Computed values

## wurtzite AlN with zirconium substituted on 6.25% of cation sites and a compensating cation-vacancy concentration of 2.08% of cation sites, (0001) epitaxial film, -3% biaxial strain, alloy modeled by one Al₄₄Zr₃N₄₈ SQS, polarization reversal of 48 formula units along the lowest path found without constraints
GGA-PBEsol results
remark: not checked against measurements
switching barrier: 71.6 meV per formula unit

## wurtzite-type AlN with zinc substituted on 16.7% and silicon on 16.7% of the cation sites, (0001) epitaxial film, biaxial strain of +1%, alloy modelled by one Al₃₂Zn₈Si₈N₄₈ SQS, spatially uniform P reversal passing through hexagonal BN-like layers
GGA-PBEsol results
remark: not checked against measurements
switching barrier: 405.4 meV per formula unit
energy of the reversed state relative to the start, with the dopants left in place: 0.0 meV per formula unit
spontaneous polarization (half the charge switched along c): 132.8 μC/cm²

## wurtzite-type ZnO with lithium substituted on 4.17% and yttrium on 4.17% of the cation sites, σ = 0, Zn₄₄Li₂Y₂O₄₈ SQS (one configuration), homogeneous P reversal, wurtzite → h-BN-like → inverted wurtzite
GGA-PBEsol results
remark: not checked against measurements
switching barrier: 98.3 meV per formula unit
energy of the reversed state relative to the start, with the dopants left in place: -0.1 meV per formula unit
spontaneous polarization (half the charge switched along c): 82.1 μC/cm²

## vacancy-compensated Eu-doped Pca2₁ Hf₀.₅Zr₀.₅O₂, Eu on 6.25% of cation sites and vacancies on 1.56% of O sites, zero stress, single Hf₁₅Zr₁₅Eu₂O₆₃ SQS, homogeneous polarization switching via the tetragonal phase
GGA-PBEsol results
remark: not checked against measurements; the tetragonal structure is distorted
switching barrier: 48.2 meV per formula unit
energy of the reversed state relative to the start, with the dopants left in place: 21.7 meV per formula unit
spontaneous polarization (half the charge switched along c): 49.1 μC/cm²

## wurtzite-type GaN with strontium substituted on 12.5% and tin on 12.5% of the cation sites, zero stress, single Ga₃₆Sr₆Sn₆N₄₈ SQS, lowest-energy unconstrained switching path found, 48 f.u. reversed
r2SCAN meta-GGA results
remark: not checked against measurements
switching barrier: 76.4 meV per formula unit

## wurtzite-type GaN with strontium substituted on 4.17% and hafnium on 4.17% of the cation sites, zero stress, single Ga₄₄Sr₂Hf₂N₄₈ SQS, lowest-energy unconstrained switching path found, 48 f.u. reversed
r2SCAN meta-GGA results
remark: not checked against measurements
switching barrier: 97.7 meV per formula unit

## vacancy-compensated Ga-doped Pca2₁ Hf₀.₇₅Zr₀.₂₅O₂, Ga on 12.5% of cation sites and vacancies on 3.12% of O sites, fully relaxed, one Hf₂₁Zr₇Ga₄O₆₂ SQS, uniform shift-across (SA) switching path through Pbcm, O passing through the cation planes
HSE06 on r2SCAN+rVV10 geometries results
remark: not checked against measurements; includes an atom's hop to another site
switching barrier: 177.8 meV per formula unit

## vacancy-compensated Nd-doped Pca2₁ ZrO₂, Nd on 6.25% of cation sites and vacancies on 1.56% of O sites, (111) epitaxial film, +2% biaxial strain, alloy modeled by one Zr₃₀Nd₂O₆₃ SQS, polarization reversal of 32 formula units along the lowest path found without constraints
r2SCAN+rVV10 results
remark: not checked against measurements; the saddle is unconfirmed; its saddle is one of uniform reversal
switching barrier: 25.0 meV per formula unit

## V- and N-doped o-ZrO₂ (Pca2₁), V on 12.5% of cation sites and N on 6.25% of anion sites, zero stress, single Zr₂₈V₄O₆₀N₄ SQS, homogeneous polarization switching via the tetragonal phase
r2SCAN+rVV10 results
remark: not checked against measurements; the polar phase is strongly distorted; a more distorted form of the stress-free polar phase is lower
switching barrier: 55.8 meV per formula unit
energy of the reversed state relative to the start, with the dopants left in place: 35.4 meV per formula unit
spontaneous polarization (half the charge switched along c): 37.3 μC/cm²

## Al- and H-doped o-HfO₂ (Pca2₁), Al on 3.12% of cation sites and H on 1.56% of anion sites, zero stress, single Hf₃₁AlO₆₃H SQS, lowest-energy unconstrained switching path found, 32 f.u. reversed
DFT-LDA results
remark: not checked against measurements
switching barrier: 62.7 meV per formula unit

## vacancy-compensated La-doped Pca2₁ ZrO₂, La on 6.25% of cation sites and vacancies on 1.56% of O sites, Zr₃₀La₂O₆₃ SQS (one configuration), (111) film strained biaxially by +1%, collective polarization reversal, anions crossing the cation planes, Pbcm-mediated
r2SCAN meta-GGA results
remark: not checked against measurements
switching barrier: 139.6 meV per formula unit
energy of the reversed state relative to the start, with the dopants left in place: 2.7 meV per formula unit
spontaneous polarization (half the charge switched along c): 68.6 μC/cm²

## cation-codoped polar orthorhombic ZrO₂ containing Y (6.25% of cation sites) and Mo (3.12% of cation sites), zero stress, single Zr₂₉Y₂MoO₆₄ SQS, lowest-energy unconstrained switching path found, 32 f.u. reversed
r2SCAN meta-GGA results
remark: not checked against measurements
switching barrier: 18.4 meV per formula unit

## polar orthorhombic (Pca21) ZrO2 with Ti on 12.5% of the cation sites, (001) film at +2% biaxial strain, one quasi-random Zr28Ti4O64 cell, uniform polarization reversal with oxygen crossing the cation planes, through Pbcm
GGA-PBEsol results
remark: not checked against measurements
switching barrier: 135.2 meV per formula unit
energy of the reversed state relative to the start, with the dopants left in place: 0.1 meV per formula unit
spontaneous polarization (half the charge switched along c): 81.3 μC/cm²

## polar orthorhombic (Pca21) ZrO2 with N on 3.12% of the anion sites and compensating vacancies on 1.56% of the O sites, (001) film at -2% biaxial strain, Zr32O61N2 cell, lowest unconstrained path found for polarization reversal in 32 formula units
r2SCAN+rVV10 results
remark: not checked against measurements
switching barrier: 29.8 meV per formula unit

## wurtzite Zn0.67Mg0.33O with S on 4.17% of the anion sites, stress-free, one quasi-random Zn32Mg16O46S2 cell, uniform polarization reversal through the layered hexagonal structure
GGA-PBEsol results
remark: not checked against measurements
switching barrier: 77.5 meV per formula unit
energy of the reversed state relative to the start, with the dopants left in place: 9.0 meV per formula unit
spontaneous polarization (half the charge switched along c): 80.8 μC/cm²

## wurtzite-type AlN with lithium substituted on 4.17% and tantalum on 4.17% of the cation sites, σ = 0, Al₄₄Li₂Ta₂N₄₈ SQS (one configuration), homogeneous P reversal, wurtzite → h-BN-like → inverted wurtzite
DFT-LDA results
remark: not checked against measurements
switching barrier: 126.9 meV per formula unit
energy of the reversed state relative to the start, with the dopants left in place: 4.1 meV per formula unit
spontaneous polarization (half the charge switched along c): 131.3 μC/cm²

## vacancy-compensated Sr-doped Pca2₁ Hf₀.₅Zr₀.₅O₂, Sr on 3.12% of cation sites and vacancies on 1.56% of O sites, (111)-oriented film at +1% epitaxial strain, biaxial, one Zr₁₆Hf₁₅SrO₆₃ special quasirandom structure, uniform switching in which polar layers become spacers and vice versa
GGA-PBEsol results
remark: not checked against measurements
switching barrier: 50.9 meV per formula unit
energy of the reversed state relative to the start, with the dopants left in place: 15.5 meV per formula unit
spontaneous polarization (half the charge switched along c): 48.0 μC/cm²

## Y- and F-doped o-Hf₀.₅Zr₀.₅O₂ (Pca2₁), Y on 12.5% of cation sites and F on 6.25% of anion sites, zero stress, single Hf₁₄Zr₁₄Y₄O₆₀F₄ SQS, lowest-energy unconstrained switching path found, 32 f.u. reversed
r2SCAN+rVV10 results
remark: not checked against measurements
switching barrier: 40.8 meV per formula unit

## ZrO₂ (Pca2₁), (101)-oriented film at -2% biaxial strain, lowest unconstrained polarization-switching path found for 32 formula units
DFT-LDA results
remark: not checked against measurements
switching barrier: 40.4 meV per formula unit

## wurtzite-type AlN with beryllium substituted on 12.5% and zirconium on 12.5% of the cation sites, σ = 0, Al₃₆Be₆Zr₆N₄₈ SQS (one configuration), homogeneous P reversal, wurtzite → h-BN-like → inverted wurtzite
HSE06 on r2SCAN+rVV10 geometries results
remark: not checked against measurements
switching barrier: 168.4 meV per formula unit

## ZrO₂ in the polar orthorhombic phase (space group Pca2_1, No. 29) with uncompensated V_O on 1.56% of O sites, (001) film at -2% biaxial strain, Zr32O63 cell, lowest unconstrained path found for polarization reversal in 32 formula units
GGA-PBEsol results
remark: not checked against measurements; the path passes a structure below both polar states; a path that begins at a vacancy wasn't tried
switching barrier: 26.1 meV per formula unit

## w-AlN with 25% of the cation sites occupied by Mg and 25% by Hf (dopants in every other c-plane only), stress-free Al₂₄Mg₁₂Hf₁₂N₄₈ supercell, coherent polarization reversal via the layered hexagonal structure
GGA-PBEsol results
remark: not checked against measurements
switching barrier: 33.1 meV per formula unit
energy of the reversed state relative to the start, with the dopants left in place: 0.0 meV per formula unit
spontaneous polarization (half the charge switched along c): 111.2 μC/cm²

## wurtzite AlN with Ca on 8.33% of the cation sites and Hf on 8.33% of the cation sites, (0001) film at +1% biaxial strain, one quasi-random Al40Ca4Hf4N48 cell, uniform polarization reversal through the layered hexagonal structure
GGA-PBEsol results
remark: not checked against measurements
switching barrier: 256.9 meV per formula unit
energy of the reversed state relative to the start, with the dopants left in place: 13.4 meV per formula unit
spontaneous polarization (half the charge switched along c): 115.8 μC/cm²

## polar orthorhombic (Pca21) HfO2 with Ce on 6.25% of the cation sites, (001) film at +3% biaxial strain, one quasi-random Hf30Ce2O64 cell, uniform polarization reversal with oxygen crossing the cation planes, through Pbcm
DFT-LDA results
remark: not checked against measurements
switching barrier: 154.4 meV per formula unit
energy of the reversed state relative to the start, with the dopants left in place: -0.1 meV per formula unit
spontaneous polarization (half the charge switched along c): 71.6 μC/cm²